First-principles data

1. CdNiO₂ (space group R-3m): r2SCAN net magnetization 0.0 μB per atom
2. Fe₂AsCl, atomically thin sheet, uniaxial Δa/a0 = +1.6% at fixed transverse dimensions, with a the shortest lattice vector: PBE net magnetization 1.2 μB per atom
3. CrWFe₂Ga₄Ge₄ (space group I-42m): PBE net magnetization 0.4 μB per atom
4. IrMn (space group P4/mmm): PBEsol net magnetization 0.0 μB per atom
5. V3In2O8 (space group P4bm): PBE+U net magnetization 0.1 μB per atom
6. FeCoB2 (space group Pmn21), -0.75% biaxial strain in the (010) plane: PBEsol net magnetization 0.3 μB per atom
7. TiGa₃O₆ (space group R3): vdW-DF-cx net magnetization 0.1 μB per atom
8. calcite-type chromium orthoborate, spins antiparallel between neighbouring (0001) planes: PW91 net magnetization 0.0 μB per atom
9. MnFe₅ (space group P2/m), (010) biaxial strain, ε = -0.5%: PBEsol net magnetization 1.9 μB per atom
10. Fe₃Co₅ (space group Pmm2), (010) biaxial strain, ε = +1.6%: LDA (remark: doubtful) net magnetization 0.9 μB per atom
11. MnFeCo₃Pd₃ (space group Pmmm), [100]–[001] shear strain: +4.5%: optB88-vdW net magnetization 1.4 μB per atom
12. Sn₂HfRuO₆ (space group C2/m): PBE net magnetization 0.2 μB per atom
13. Mn₂FePtNi₄ (space group Pmm2), (010) biaxial strain, ε∥ = +3%, ε⊥ = 0: PBEsol net magnetization 1.4 μB per atom
14. RuCoNi (space group P3m1), (0001) biaxial strain, ε = +3%: WC net magnetization 0.6 μB per atom
15. CaY2CrO6 (space group R-3): PBEsol+U net magnetization 0.2 μB per atom
16. grattarolaite (Fe₃PO₇) (space group R3m), (0001) biaxial strain, ε∥ = -2.25%, ε⊥ = 0: PBE (remark: not the ground state) net magnetization 1.4 μB per atom
17. LaCrAl₄ (space group Pmma): PBE net magnetization 0.4 μB per atom
18. Na₂Mn₄Zn₂O₇ (space group P4₂/mnm): r2SCAN net magnetization 0.0 μB per atom
19. Mn₂Ir₅GeP₂ (space group Pbam): PBE net magnetization 0.0 μB per atom
20. CoAl₂B₆ (space group R-3m): r2SCAN (remark: not the ground state) net magnetization 0.2 μB per atom
21. WCo2Al (space group Fm-3m), spins alternating (001) planes: PBE net magnetization 0.0 μB per atom
22. AgCo₂Ni (space group P4mm): WC net magnetization 1.0 μB per atom
23. Ba₃IrMn₂O₉ (space group R3m), (0001) biaxial strain, ε∥ = -4.5%, ε⊥ = 0: PBEsol net magnetization 0.1 μB per atom
24. CdMnS₂ (space group Cm): vdW-DF-cx net magnetization 1.2 μB per atom
25. sodium ferrite (space group R-3m), uniaxially strained by +0.8% along [0001]: PBEsol net magnetization 0.2 μB per atom
26. Ta₂NbMoCo₈ (space group P3m1): PBE net magnetization 0.5 μB per atom
27. NiAs₂O₄ (space group P4₂/mbc): PBE net magnetization 0.3 μB per atom
28. Rb2Na4Ni2O5 (space group P42/mnm): r2SCAN net magnetization 0.0 μB per atom
29. CaMnB₃O₇ (space group Cmme): r2SCAN net magnetization 0.3 μB per atom
30. Sc₃TiO₆ (space group P-62m): WC net magnetization 0.1 μB per atom
31. ScLaBiFeO₆ (space group R3): PBE0 (remark: not the ground state) net magnetization 0.5 μB per atom
32. CrMn4Co10Ga5 (space group R-3m): PBE net magnetization 1.0 μB per atom